With r2SCANh, we obtain for NbNSe in P2_13, #198 an E_f of -0.90 eV/atom.
With DFT (PBE), we obtain for Mn3Nb3Ge2As in P-62m, #189 an E_f of -0.40 eV/atom.
With DFT (PBEsol), we obtain for Pr2CuSb4 in P-4m2 an E_f of -0.77 eV/atom.
Calculations on V4MgO5 in P3m1, #156 with r2SCAN+U yield an E_f of -2.29 eV/atom.